DFT results

## Al2PtNi in P4/mmm
LAK results
volume: 13 Å³/atom